DFT results

* 3C-silicon carbide, biaxially strained by +0.5% in the (001) plane: PET-MAD-S 1.6 (machine-learned potential) strain energy 0.631 meV per atom, mean in-plane stress σ∥ (positive = tensile) 1.939 GPa